According to HSE06, Sr11(CN2)2N6 [P42/mnm] has a V/N of 19.9 Å³/atom.
At the the study of adsorption in HSE06+D4 (starting from r²SCAN's structures) level, the As1 Ni2 (10-11) surface [No. 189] shows a C* adsorption energy ΔE<sub>ads</sub> (hybrid DFT, HSE06+D4) of 2.472 eV, a HSE06-D4 adsorption energy of CH<sub>3</sub> of 0.31 eV and a difference in adsorption energies (C minus CH<sub>3</sub>) at the HSE06-D4 level of 2.16 eV.
At the r²SCAN level, MnRu4Ga3 [Im-3m] shows a ΔH<sub>f</sub> of -0.33 eV atom⁻¹.
According to r²SCAN, monazite-type BiPO4 [P21/c] (no spin) has a computed direct gap E<sub>g</sub>^dir of 4.52 eV.